Simulation summary

H_i in a-InGaZnO4 (quench rate 3 K/ps), averaged over 3 sites with the hydroxyl O coordinated by 1 In and 2 Zn, EF at the CBM, referenced to ½H2 by HSE06 (remark: a learned potential made the glass; not checked against measurements) => formation energy (charge +1) -0.68 eV
SiCl2CH3 adsorbate on Mo5Si3(110), Si-terminated by rev-vdW-DF2 (remark: this method missed its lab check) => formation energy (against CH4(g), SiH4(g), HCl(g) and H2(g)) -2.55 eV
[CH3][N]1[Si]2[N]([CH3])[C]12[CH3] adsorbed on Ni/Si-terminated NiSi(010) (axes b < a < c) by r2SCAN+rVV10//rev-vdW-DF2 (remark: the same calculation in rev-vdW-DF2 missed its lab check) => formation energy (against CH4(g), NH3(g), SiH4(g) and H2(g)) 3.07 eV
interstitial O near the interface of amorphous HfO2 on amorphous InGa3Zn2O8, 3.1 Å into the amorphous HfO2 from interface 1, bonded to 1 Hf + 2 O at charge +2, bonded to 4 Hf at charge -2, Fermi level at the VBM of amorphous InGa3Zn2O8, against O2 molecules by HSE06 (remark: one site in one model; includes a wider rearrangement of the stack; not converged with the cell's size; its depth differs with its charge; not checked against measurements) => formation energy (charge -1) 3.10 eV
CHOH adsorbed on Ru(0001) precovered with 2.9 CH2CHCH2 per nm², 1.02 nm² cell by rev-vdW-DF2 (remark: this method missed its lab check on clean surfaces; an adsorbed state may be short-lived) => formation energy (against CH4(g), H2O(g) and H2(g)) 1.44 eV, change in adsorption energy from the clean surface (positive if weaker) 0.30 eV
missing O atom near the interface of an Al2O3 film on Si(001), 0.5 Å into the amorphous Al2O3 from interface 2, the lower (001) face of Si against Al2O3, at a site bonded to 1 Al + 1 Si, Fermi level at the VBM of Si, against O2 molecules by HISS (remark: one site in one model; includes a wider rearrangement of the stack; not converged with the cell's size; a lower structure may be missing; not checked against measurements) => formation energy (charge +2) 5.29 eV
interstitial Ag near the interface of amorphous Al2O3 on amorphous InGa3Zn2O8, 1.5 Å into the amorphous InGa3Zn2O8 from interface 2, bonded to 4 O at charge +3, bonded to 3 O + 1 Zn at charge +1, Fermi level at the VBM of amorphous InGa3Zn2O8, against fcc Ag by HSE06 (remark: one site in one model; includes a wider rearrangement of the stack; a hybrid's energy for a metal is a doubtful reference; not checked against measurements) => formation energy (charge +1) -1.32 eV
CH2CH2OH adsorbed on Ir(111) with a precoverage of 7.8 CO nm⁻², 1.03 nm² surface supercell by optB88-vdW//rev-vdW-DF2 (remark: the same calculation in rev-vdW-DF2 missed its lab check on clean surfaces; the layer rearranges into a higher form than its reference, and a lower one may exist) => formation energy (against CH4(g), H2O(g) and H2(g)) 1.84 eV, change in adsorption energy from the clean surface (positive if weaker) 0.71 eV
SiH3SiHSiH3 on Co/Si-terminated CoSi(100) + 3.2 Me-amd/nm² precoverage, 1.56 nm² cell, Me-amd: N,N'-dimethylacetamidinate by r2SCAN+rVV10//rev-vdW-DF2 (remark: the same calculation in rev-vdW-DF2 missed its lab check on clean surfaces; the layer has a lower arrangement that the search missed; the slab's lower magnetic state isn't used) => formation energy (against SiH4(g) and H2(g)) -0.05 eV
oxygen vacancy near the HfO2/GaN(0001) interface, interface 2, GaN (000-1) (N face)/amorphous HfO2, d = 4.7 Å into the HfO2, site bonded to 3 Hf atoms, Fermi level at the VBM of GaN, against O2 molecules by HISS (remark: one site in one model; not checked against measurements) => formation energy (charge +1) 3.08 eV, formation energy (charge 0) 6.77 eV
SiH2I adsorbed on Si-terminated TaSi2(10-12) precovered with 7.9 CH3 per nm², 1.53 nm² cell by r2SCAN+rVV10//rev-vdW-DF2 (remark: the same calculation in rev-vdW-DF2 missed its lab check on clean surfaces; the surface itself rearranges; the layer rearranges into a higher form than its reference, and a lower one may exist; an adsorbed state may be short-lived; the layer has a lower arrangement that the search missed) => formation energy (against SiH4(g), HI(g) and H2(g)) -1.28 eV, change in adsorption energy from the clean surface (positive if weaker) 0.59 eV
SiH3SiH2 on (CH3)3CN-precovered (2.4 nm⁻²) Si-terminated tetragonal MoSi2(112), 1.65 nm² surface supercell by rev-vdW-DF2 (remark: this method missed its lab check on clean surfaces) => formation energy (against SiH4(g) and H2(g)) -0.42 eV
cyclo[CCCH2CHCHCHCHCH] on Al/Cu-terminated (101)-oriented theta-CuAl2 by r2SCAN+rVV10//rev-vdW-DF2 (remark: the same calculation in rev-vdW-DF2 missed its lab check) => formation energy (against CH4(g) and H2(g)) 10.36 eV
O_i near the m-HfO2(001)/a-SiO2 interface, 5.4 Å into the amorphous SiO2 from interface 2, bonded to 2 Si at charge 0, bonded to 2 Si at charge -2, Fermi level at the VBM of monoclinic HfO2, against O2 molecules by r2SCAN (remark: one site in one model; the defect moves or rebonds away from this site; not converged with the cell's size; not checked against measurements) => formation energy (charge -2) 4.58 eV
silicon monovacancy near the interface of Si2N2O with the (001) face of silicon, Si region, 2.3 Å from interface no. 1, 4 Si in the site's first coordination shell, εF at the Si valence band top, atoms exchanged with elemental Si by r2SCAN (remark: one site in one model; includes a wider rearrangement of the stack; not converged with the cell's size; not checked against measurements) => formation energy (charge +2) 2.76 eV
interstitial C defect in the near-interface region of an Al2O3/4H-SiC(0001) stack, 3.6 Å into the 4H-SiC from interface 2, the C face, (000-1), of 4H-SiC against Al2O3, bonded to 1 C + 3 Si at charge +2, bonded to 1 C + 3 Si at charge -2, Fermi level at the VBM of 4H-SiC, against graphite by HSE06 (remark: one site in one model; includes a wider rearrangement of the stack; not converged with the cell's size; not checked against measurements) => formation energy (charge +1) 2.80 eV, formation energy (charge -2) 7.99 eV
BH adsorbed on Pt(111) by rev-vdW-DF2 (remark: this method missed its lab check) => formation energy (against BH3(g) and H2(g)) -2.34 eV
missing O atom near the interface of a HfO2 film on Ge(001), 0.2 Å into the amorphous HfO2 from interface 2, the lower (001) face of Ge against HfO2, at a site bonded to 2 Ge + 1 Hf, Fermi level at the VBM of Ge, against O2 molecules by HISS (remark: one site in one model; includes a wider rearrangement of the stack; a lower structure may be missing; not checked against measurements) => formation energy (charge +2) 3.39 eV
interstitial H near the interfaces of the HfO2/SiO2/Si(110) structure, 0.6 Å into the Si from interface 1, the upper (110) face of Si against SiO2, bonded to 1 Si at charge +1, bonded to 1 Si at charge -1, Fermi level at the VBM of Si, against H2 molecules by HSE06 (remark: one site in one model; not checked against measurements) => formation energy (charge +1) 0.24 eV, formation energy (charge 0) 1.53 eV
oxygen vacancy in amorphous In–La–O (In:La = 5:1), averaged over sites, EF = CBM, ½O2 reference by HISS (remark: a learned potential made the glass; not checked against measurements; some of its traps are shallow in r2SCAN, and may ionise in a larger cell; at some sites another trap is over 1 eV lower) => formation energy (charge 0) 4.16 eV
O vacancy near the interface of Hf0.5Zr0.5O2/SiO2 on Si(001), 0.6 Å into the amorphous SiO2 from interface 2, the first interface of SiO2 with Hf0.5Zr0.5O2, at a site bonded to 2 Si, Fermi level at the VBM of Si, against O2 molecules by HISS (remark: one site in one model; not checked against measurements) => formation energy (charge 0) 5.57 eV
SiHI2 adsorbed on Ni-terminated δ-Ni2Si(100) (axes b < a < c) precovered with 5.7 I per nm², 1.05 nm² surface supercell by rev-vdW-DF2 (remark: this method missed its lab check on clean surfaces) => formation energy (against HI(g), SiH4(g) and H2(g)) -2.61 eV
RhCl on Al/Rh-terminated RhAl(110) with 7.9 preadsorbed CH per nm², 1.01 nm² surface supercell by optB88-vdW//rev-vdW-DF2 (remark: the same calculation in rev-vdW-DF2 missed its lab check on clean surfaces; the surface itself rearranges; the search may have missed a lower arrangement of the layer) => formation energy (against Rh(s), HCl(g) and H2(g)) -1.31 eV, change in adsorption energy from the clean surface (positive if weaker) -1.03 eV
interstitial O near the Al2SiO5/GaN(0001) interface, 4.6 Å into the amorphous Al2SiO5 from interface 2, the N face, (000-1), of GaN against Al2SiO5, bonded to 2 Al + 1 O at charge 0, bonded to 2 Al at charge -2, Fermi level at the VBM of GaN, against O2 molecules by HISS (remark: one site in one model; its depth differs with its charge; not checked against measurements) => formation energy (charge -1) 2.77 eV